{"formula": "polar orthorhombic HfO2 (space group Pca2_1) with 3.12% of the cations replaced by Si and 3.12% by Ti", "case": "stress-free, one quasi-random Hf30SiTiO64 cell", "xc": "DFT (LDA)", "remark": "not checked against measurements", "computed band-gap energy (counting any defect levels) [eV]": 2.92}
{"formula": "P42/nmc Zr:HfO2 (75% Zr on the cation sublattice, dopants filling adjacent (100) cation planes in sequence, indexed in the polar-phase cell)", "case": "stress-free, Zr24Hf8O64 cell", "xc": "DFT-HSE06", "computed band-gap energy (counting any defect levels) [eV]": 5.82}
{"formula": "O-deficient, Fe-doped monoclinic Hf0.5Zr0.5O2 (P21/c), 6.25% of cation sites holding Fe and 1.56% of O sites empty for charge neutrality", "case": "stress-free, one quasi-random Hf15Zr15Fe2O63 cell", "xc": "DFT-HSE06", "remark": "not checked against measurements", "computed band-gap energy (counting any defect levels) [eV]": 3.79}
{"formula": "ZrO2 in the polar orthorhombic Pca2_1 phase", "case": "(001) film at -3% biaxial strain", "xc": "DFT (LDA)", "remark": "not checked against measurements", "computed band-gap energy [eV]": 3.77}
{"formula": "cerium-doped HfO2 in the polar Pca2_1 phase, Ce on 25% of cation sites", "case": "stress-free, one quasi-random Hf24Ce8O64 cell", "xc": "HSE06 on r2SCAN+rVV10 geometries", "remark": "not checked against measurements", "computed band-gap energy (counting any defect levels) [eV]": 3.76}
{"formula": "polar orthorhombic (Pca21) HfO2 with Er on 6.25% of the cation sites and compensating vacancies on 1.56% of the O sites", "case": "(001) film at +2% biaxial strain, one quasi-random Hf30Er2O63 cell", "xc": "HSE06 on r2SCAN+rVV10 geometries", "remark": "not checked against measurements; 4f levels left out", "computed band-gap energy (counting any defect levels) [eV]": 4.95}
{"formula": "(Y,Ti):ZrO2, tetragonal P42/nmc, 12.5% Y plus 6.25% Ti cation-site substitution with compensating vacancies on 3.12% of O sites", "case": "stress-free, one quasi-random Zr26Y4Ti2O62 cell", "xc": "DFT-r2SCAN", "remark": "not checked against measurements", "computed band-gap energy (counting any defect levels) [eV]": 3.77}
{"formula": "scandium-doped zinc blende AlN, 45.8 at.% on the cation sublattice", "case": "stress-free, one quasi-random Al26Sc22N48 cell", "xc": "DFT-PBEsol", "remark": "the same calculation in HSE06 missed its lab check", "computed band-gap energy (counting any defect levels) [eV]": 2.64}
{"formula": "the 180° domain wall on (10-10) in wurtzite CuBr", "case": "the zigzag inversion boundary IDB*, at +3% biaxial strain across the polar axis", "xc": "r2SCAN+rVV10", "remark": "not checked against measurements; small changes of the gap are unreliable", "computed band-gap energy (of a single domain, on the supercell's k-mesh) [eV]": 0.87, "computed band-gap energy (with the walls, on the supercell's k-mesh) [eV]": 0.87, "VBM shift relative to a single domain [eV]": -0.03, "conduction band offset relative to a single domain [eV]": -0.03}
{"formula": "m-phase HfO2 (P21/c), Al dopant at 6.25% of cation sites, O vacancies at 1.56% (charge-compensating) and 1.56% (uncompensated) of O sites", "case": "stress-free, one quasi-random Hf30Al2O62 cell", "xc": "DFT-r2SCAN", "remark": "not checked against measurements", "computed band-gap energy (counting any defect levels) [eV]": 2.33}
{"formula": "rs-Al0.75Sc0.25N with 8.33 cation% Y", "case": "stress-free, one quasi-random Al32Sc12Y4N48 cell", "xc": "HSE06 on r2SCAN+rVV10 geometries", "remark": "this method missed its lab check", "computed band-gap energy (counting any defect levels) [eV]": 2.34}
{"formula": "monoclinic P21/c Hf0.5Zr0.5O2 with 12.5% of the cation sites substituted by Mo and 6.25% left vacant for charge compensation", "case": "stress-free, one quasi-random Zr14Hf12Mo4O64 cell", "xc": "DFT (LDA)", "remark": "not checked against measurements", "computed band-gap energy (counting any defect levels) [eV]": 1.68}
{"formula": "SnS monolayer (SnS structure type)", "case": "at +2% strain along the zigzag axis with the other axis held, relaxed from a polar start", "xc": "HSE06 on r2SCAN+rVV10 geometries", "remark": "not checked against measurements", "computed band-gap energy [eV]": 2.33}
{"formula": "wurtzite AlN alloyed with La at 33.3% of the cation sites", "case": "(0001) film at 0% biaxial strain, one quasi-random Al32La16N48 cell", "xc": "HSE06 on r2SCAN+rVV10 geometries", "remark": "this method missed its lab check", "computed band-gap energy (counting any defect levels) [eV]": 2.90}
{"formula": "wurtzite AlN alloyed with La at 8.33% of the cation sites", "case": "(0001) film at 0% biaxial strain, one quasi-random Al44La4N48 cell, lowest unconstrained path found for polarization reversal in 48 formula units", "xc": "HSE06 on r2SCAN+rVV10 geometries", "computed band-gap energy (at the transition state) [eV]": 4.15}
{"formula": "antipolar orthorhombic (Pbca) HfO2 with Ba on 3.12% of the cation sites and compensating vacancies on 1.56% of the O sites", "case": "clamped to the polar phase's (001) plane at +1% biaxial strain, in its own lowest orientation, one quasi-random Hf31BaO63 cell", "xc": "DFT-PBEsol", "remark": "not checked against measurements", "computed band-gap energy (counting any defect levels) [eV]": 4.09}